{"formula": "aqueous [VOF(OH)(H2O)3]/[VF(OH)3(H2O)2]⁻ redox couple", "xc": "PBE0-D3(BJ)/SMD//B3LYP-D4 with 12 explicit outer waters", "remark": "the method's mean absolute error on like measurements is 0.19 V; a structure keeps a stray imaginary mode", "E⁰ vs. standard hydrogen electrode [V]": 0.02}
{"formula": "single iron adatom at the B-type step edge, with its triangular microfacet, on palladium (111)", "xc": "transition-state theory on PBEsol", "remark": "the same calculation in r2SCAN+rVV10 missed its lab check on barriers; the adatom is metastable, as it's lower once it enters or rearranges the surface", "intralayer hop rate per path on the terrace, 25 °C [s⁻¹]": 9.6e+09, "intralayer hop rate per path on the terrace, 100 °C [s⁻¹]": 3.1e+10, "intralayer hop rate per path on the terrace, 250 °C [s⁻¹]": 1.2e+11}
{"formula": "pristine GaN (10-10) facet", "case": "C atom (in C5HF6O2; bonded to H and 2 C) of reacted hexafluoroacetylacetone (enol) (split into C5HF6O2 (on Ga and N) and H (on N)), coverage 1.01 per nm²", "xc": "HSE06 ΔSCF on r2SCAN+rVV10 geometries", "remark": "not checked against measurements; other products may be lower", "C 1s core-level shift relative to C bonded to H and 2 C in gas-phase Hhfac [eV]": -2.42}
{"formula": "surface reaction Ni(CO)4(a) → Ni(CO)3(a) + CO(a) on Si-terminated NiSi2(111) with Ni preadsorbed at 15.6 atoms nm⁻²", "case": "1.15 nm² cell", "xc": "rev-vdW-DF2", "remark": "this method puts whole depositions too far uphill; an adsorbed state may be short-lived; it may split as it lands", "reaction energy with each species adsorbed separately [eV]": -2.75}
{"formula": "V_O plus 2 N replacing 2 neighboring O, near the a-La2O3/a-SiO2 heterointerface", "case": "0.5 Å into the amorphous La2O3 from interface 1", "xc": "HISS", "remark": "one site in one model; the same calculation in HSE06 missed its lab check", "E(0/-1) − E_V, with E_V of amorphous La2O3 [eV]": 4.07, "E(-1/-2) − E_V, with E_V of amorphous La2O3 [eV]": 4.32}
{"formula": "wurtzite ZnO", "sg": "P63mc", "case": "Ag on Zn's site, charge -1, no free-carrier scattering, 1e20 defects/cm³, averaged over directions", "xc": "r2SCAN + T-matrix and Boltzmann transport", "remark": "this method missed its lab check on dopants that give free carriers; the defect's scattering is probably a little low; rough, as an atom is too loosely held to be harmonic", "κ_lat(200 K) [W/(m·K)]": 36.8, "κ_lat(400 K) [W/(m·K)]": 21.0, "κ_lat(600 K) [W/(m·K)]": 14.4}
{"formula": "w-AlN", "case": "point defect Ta_Al, net spin 1 μB at charge +1 and 2 μB at charge 0", "xc": "DFT-HSE06", "remark": "such values missed their lab check", "luminescence band width at 0 K for capture of an electron by the defect with charge +1 [eV]": 0.47, "PL FWHM (0 K, hole capture, initial charge 0) [eV]": 0.48}
{"formula": "gas-phase dissociative electron attachment e⁻ + NbCl4(OtBu) → NbCl4⁻ + OtBu", "xc": "PBE0-D3(BJ)//ωB97X-D3(BJ)", "remark": "not checked against measurements", "0 K thermochemical limit for the reaction [eV]": 0.79}
{"formula": "Si–N bond cleavage in Si(NHSiH3)2(NH2)-NH2 (a silicon nitride cluster model) by OH⁻ with N(CH3)4⁺ in aqueous solution", "case": "3 further explicit waters, etchant at 1 mol/L, its parts already together, associative path", "xc": "LC-ωPBE-D3(BJ)/SMD//B3LYP-D4", "remark": "this method missed its lab check; in ωB97M-V/SMD it lies below a neighboring minimum, so is no barrier from that side", "ΔG(separated reactants → TS2) at 25 °C (H transfer) [kJ mol⁻¹]": 24.3}
{"formula": "dissociation of adsorbed CH4 into adsorbed CH3 and adsorbed H on the Si-terminated (011) surface of IrSi (b < a < c setting) precovered with 10.2 F per nm²", "case": "1.57 nm² cell", "xc": "optB88-vdW//rev-vdW-DF2", "remark": "the same calculation in rev-vdW-DF2 missed its lab check on clean surfaces' barriers; the surface itself rearranges; the layer rearranges into a lower form than its reference; an adsorbed state may be short-lived; the layer has a lower arrangement that the search missed; the search may have missed a lower arrangement of the layer; may include a further rebuilding of the surface; the products may have a lower form, or attract; a reactant or product has no intact minimum", "E_a,rev (from separately adsorbed products) [eV]": 0.40}
{"formula": "clean m-ZrO2(-111)", "case": "surface Zr atom (bonded to 6 O, and to O of the adsorbate; 1.4 Å below the adsorbate-free surface's top heavy atom; one of 2 alike) beside reacted EtCOOH (split into C3H5O2 (on Zr) and H (on O)), coverage 0.75 per nm²", "xc": "HSE06 ΔSCF on r2SCAN+rVV10 geometries", "remark": "its lab check passed, but had no case like this; its calibration, in a metal, may not carry over; other products may be lower; less sure for a transition metal in a compound", "Zr 3d5/2 core-level binding energy (CLBE, from the surface's pre-adsorption vacuum level, aligned to one measured peak) [eV]": 186.75}
{"formula": "Si dangling bond with back-bonds to two Si and one Ge near the interface between the HfO2/SiO2 bilayer and Si0.75Ge0.25(001) pseudomorphic to Si", "case": "0.4 Å into the Si0.75Ge0.25 from interface 1, the upper (001) face of Si0.75Ge0.25 against SiO2, total charge -1, reaction: Si-H → H in one of that atom's back bonds", "xc": "DFT-r2SCAN", "remark": "one path at one site in one model; the bonds that change differ from those named; the same calculation in HSE06 missed its lab check", "back-reaction barrier, E_b,rev [eV]": 0.32}
{"formula": "interstitial H at the (011) twin boundary in C54 TiSi2", "case": "one solute atom per 1.13 nm², with a the shortest axis and c the longest", "xc": "RPBE", "remark": "not checked against measurements; the fracture surfaces are metastable; may depend strongly on the coverage", "solute-induced change in the work of separation per solute atom in the Rice-Wang model, solute staying where cleavage leaves it (negative = embrittling) [eV]": -0.62}
{"formula": "1L MoS2 covered by amorphous HfO2", "case": "S atom (bonded to 3 Hf at 2.48 to 3.02 Å; 0.6 Å from the defect's centre; 0.5 Å into the amorphous HfO2 from the interface) at an O vacancy (charge 0; 1.1 Å into the amorphous HfO2 from the interface) in a stack", "xc": "HSE06 ΔSCF on HSE06+D3(BJ) geometries", "remark": "atoms' shifts narrowly missed their lab check; one small model of the interface; includes a wider rearrangement of the stack; atoms move off their sites; includes this model's interface dipole", "ΔE_B(S 2p) relative to the mean defect-free monolayer MoS2 line [eV]": -2.34}
{"formula": "α-cristobalite SiO2(101) slab with 4.9 single Si–OH groups per square nanometer of surface", "case": "reaction O-Nb(OEt)4* + H2O → O-Nb(OH)(OEt)3* + EtOH (co-reactant's ligand exchange; following O-H* + Nb(OEt)5 → O-Nb(OEt)4* + EtOH; the grafted Nb is bonded to one O and one OH of the surface), 1.63 nm² cell", "xc": "HSE06-D3(BJ)//r2SCAN+rVV10", "vacuum-aligned lowest empty level of the slab after reaction and purge of any gaseous product [eV]": -2.06}
{"formula": "amorphous In-Ga-Zn oxide (In:Ga:Zn = 2:1:3)", "case": "O atom (neighbours In at 2.03 Å (which has 6 O), In at 2.19 Å (6 O), In at 2.20 Å (6 O), In at 2.35 Å (5 O)), defect-free, quenched sample 2, 1 eV broadening, energy scale calibrated to ZnO's measured peak", "xc": "r2SCAN with half a core hole", "remark": "such values missed their lab check; a learned potential made the glass", "X-ray absorption onset E_onset at the O K edge (0.25 Mb criterion) [eV]": 531.51, "absorption-weighted mean photon energy ⟨E⟩ at the O K edge from 528 to 548 eV [eV]": 538.38, "O K-edge XAS peak position (1st of 3 peaks) [eV]": 533.3, "position of the 2nd of 3 oxygen K-edge absorption peaks [eV]": 536.8, "position of the 3rd of 3 oxygen K-edge X-ray absorption peaks [eV]": 540.2}
{"formula": "nitrogen vacancy near the HfO2/GaN(0001) interface", "case": "4.1 Å into the GaN from interface 1, the Ga face, (0001), of GaN against HfO2, at a site bonded to 4 Ga", "xc": "DFT-r2SCAN", "remark": "one site in one model; a metastable level in HSE06; the same calculation in HSE06 missed its lab check", "+3/+2 trap level above the GaN valence band edge [eV]": 0.06, "+1/0 trap level above the GaN valence band edge [eV]": 2.36}
{"formula": "Ni2Si", "sg": "Pnma, no. 62", "case": "Si lattice sites left vacant at random, 12.0 per 100 lattice sites, or 36% of the Si sites, begun with parallel moments", "xc": "DFT-PBEsol", "remark": "the lattice partly rebuilt itself on relaxing; not fully relaxed", "N(E_F) [states/(eV atom)]": 0.69}
{"formula": "4H-SiC(0001) terminated by one H per top-layer Si atom, after adsorption of 6.1 HCl nm⁻²", "case": "removal of one surface atom as SiCl3(g), 0.98 nm² cell", "xc": "RPBE//r2SCAN+rVV10", "remark": "not checked against measurements; a rebuilt layer, which a real surface needn't reach; an upper bound; on the hexagonally stacked one of this polytype's two terraces", "E_rem, lowest value among the sites found, any ligands sourced from the surface [eV]": 2.58}
{"formula": "amorphous Ga-Zn oxide (Ga:Zn = 2:1)", "case": "O vacancy (charge +1; the missing O was bonded to 2 Ga and 1 Zn; nearest metals Ga at 1.7 Å, Ga at 1.7 Å, Zn at 2.1 Å, Zn at 3.6 Å and Zn at 3.8 Å)", "xc": "DFT-r2SCAN", "remark": "not checked against measurements; a learned potential made the glass; this form is never the stable one in HSE06", "standard deviation of the full EPR spectrum due to In, Ga and H hyperfine splittings [mT]": 49.8, "standard deviation of the full EPR spectrum due to In, Ga and H hyperfine splittings excluding the largest-contributing nucleus [mT]": 14.0, "spin-density participation ratio normalised to a cell of about 170 atoms": 0.053}
{"formula": "anatase (TiO2)", "case": "point defect Al_Ti, net spin 1 μB at charge 0 and 0 μB at charge -1", "xc": "DFT-r2SCAN", "remark": "the same atoms are lower as another defect; the host itself traps this carrier about as well; this method missed its lab check", "ε(0/−) − E_v [eV]": 0.11, "E_c − ε(0/−) [eV]": 2.42}
{"formula": "interstitial O near the interface of amorphous HfO2 on amorphous InGa3Zn2O8", "case": "1.0 Å into the amorphous InGa3Zn2O8 from interface 2, bonded to 1 Hf + 1 In + 2 O at charge +2, bonded to 2 Hf + 1 In at charge -2", "xc": "TASK", "remark": "one site in one model; the glass itself may hold the carrier; the same calculation in HSE06 missed its lab check", "E(+1/0) − E_V, with E_V of amorphous InGa3Zn2O8 [eV]": 0.29}
{"formula": "thermal ALD of Pt on Pt(111) from Pt(MeCp)(CH3)3, then O2, then NH3", "case": "doses: 10 Pa for 2 s then 100 Pa for 10 s then 100 Pa for 10 s, with 5 s purges", "xc": "a mean-field microkinetic model on optB88-vdW//rev-vdW-DF2 (worse than guessing on published processes)", "remark": "this model missed its lab check; the model has no sink for the precursor's carbon, so any that stays limits growth; no growth of Pt, with solid C favoured; that may be false, as this functional puts deposition too far uphill; not yet steady", "net per-cycle Pt growth at 100 °C [atoms/nm²]": 0.00}
{"formula": "amorphous HfO2 with a surface OH density of 6.7 nm⁻²", "case": "O atom (in C4H10AlO; bonded to C and Al, and to Hf of the surface) of the adsorbed product of the step O-H* + AlMe2(OiPr) → O-AlMe(OiPr)* + CH4, coverage 0.84 per nm²", "xc": "HSE06 ΔSCF on r2SCAN+rVV10 geometries", "remark": "its lab check passed, but had no case like this; one small patch, and a learned potential made the glass; the product may have lower forms", "O 1s core-level binding energy (CLBE, from the surface's pre-adsorption vacuum level, aligned to one measured peak) [eV]": 536.29, "O 1s BE shift from the substrate signal [eV]": 1.94}